Computed values

At the HSE06@PBE level, HgCd2S2Se [Cm] shows a calculated minimum direct band gap of 1.281 eV.